DFT results

Calculations on orthorhombic Mg4TiAu5 [Pmmm] with r2SCAN yield a mean Bader basin volume (Mg) of 5.7 Å³, a mean Bader basin volume (Ti) of 10.8 Å³ and a mean Bader basin volume (Au) of 28.1 Å³. Calculations on K2BiIO6 [Fm-3m] with r2SCAN yield a mean Bader basin volume (K) of 17.6 Å³, a mean Bader basin volume (Bi) of 16.4 Å³, a mean Bader basin volume (I) of 8.5 Å³ and a mean Bader basin volume (O) of 14.5 Å³. Calculations on monoclinic Ag2CuGaF6 [P2_1/c] with r2SCAN yield a mean Bader basin volume (Ag) of 18.4 Å³, a mean Bader basin volume (Cu) of 11.4 Å³, a mean Bader basin volume (Ga) of 6.5 Å³ and a mean Bader basin volume (F) of 12.0 Å³. With r2SCAN, we obtain for tetragonal ZnGaAl2 [P4/mmm] a mean Bader basin volume (Zn) of 16.4 Å³, a mean Bader basin volume (Ga) of 19.4 Å³ and a mean Bader basin volume (Al) of 13.8 Å³.